Calculated properties

[HSE06 hybrid DFT] V₄W (R3̄m), (112̄0)-oriented surface, 8.5 Å film: DOS within ~0.2 eV of EF = 0.845 states/eV per atom
[AM05] Na₂AgSbBr₆ (R3), neutral vacant bromine site (site 2 of 2), 30-atom cell: calculated E_gap (HOMO-LUMO) = 0.426 eV
[optB88-vdW] Sc₅CN₄ (I4/m), (100)-oriented surface, 10.7 Å film: calculated electronic band gap = 0.00 eV
[DFT (PBEsol)] Li2RaGeSe4 (I-42m), (100) surface, 10.5 Å film: CBM depth below vacuum = 4.10 eV